Compound	Space group	System	Theory	Work function Φ [eV]
Hf2NbMoC4(11-20) slab	R3m, #160	4.8 Å slab	r²SCAN	3.8